First-principles data

- Ge₃C (112̄0) surface [No. 160], t_film = 5.5 Å: PET-OMat-S (machine-learned potential) E_surf 0.63 J m-2
- TiNbMo₂ (010) surface [No. 44], t_film = 4.4 Å: r2SCAN+rVV10 density of states within about 0.2 eV of the Fermi energy 1.220 states/eV per atom
- SnBi₂SeS₂ [No. 71]: PBE volume per atom 26.5 Å³ per atom
- HgIn [No. 166], Sn at the In position (Sn(In)), +2.4% (0001) epitaxial strain, dopant fraction 1/16: PBEsol density of states within about 0.4 eV of the Fermi energy 0.429 states/eV per atom
- HfSiO₄ (101̄0) surface [No. 186], t_film = 5.1 Å: PBE E_surf 0.43 J m-2
- sphalerite-type CdSe, neutral Se vacancy defect (Vac(Se)), in the selenium-rich limit, using a cell of 32 atoms: PBEsol ΔE_f 2.86 eV
- Ge₃SiO₈ [No. 10], neutral Ge vacancy defect (Vac(Ge)) (site 1 of 2), 48-atom host supercell: PBE (remark: doubtful: the moment doesn't fit the electron count, so bands are partly filled on this k-mesh) theoretical largest gap near E_F 1.795 eV, theoretical E_LUMO − E_HOMO 0.000 eV
- Mg2SnSiN4 [Pc]: r2SCAN average high-frequency dielectric constant 4.734, mean long-wavelength refractive index 2.176
- lautite (CuAsS) [Pnma]: optB88-vdW density of states within about 0.4 eV of the Fermi energy 0.076 states/eV per atom
- BiSbS₃ [No. 160], 2D sheet, 3-layer: PBE+D3(BJ) (remark: doubtful) electron affinity 5.31 eV
- Ga₂AlP₂As [No. 156]: r2SCAN theoretical band gap 1.63 eV
- LaIrGe3 [I4mm], (100) surface, 4.5 Å film: rev-vdW-DF2 (remark: doubtful: it includes the strain energy of another functional's geometry) E_surf 1.14 J m-2